Ba2TiSi2O8 (P4bm): theory against experiment

### C33
| source | value | notes |
|---|---|---|
| r2SCAN | 99.2 GPa | calculated |
| measured | 100 GPa | fresnoite, 298 K |
| measured | 83 GPa | fresnoite, 298 K, constant electric field |

### C11
| source | value | notes |
|---|---|---|
| r2SCAN | 197 GPa | calculated |
| measured | 166 GPa | fresnoite, 298 K |
| measured | 140 GPa | fresnoite, 298 K, constant electric field |

### Static dielectric constant
| source | value | notes |
|---|---|---|
| r2SCAN+U | 13.6 | calculated |
| r2SCAN | 13.6 | calculated |
| measured | 15 | fresnoite, tetragonal, single crystal, along a, constant stress |
| measured | 11 | fresnoite, tetragonal, single crystal, along c, constant stress |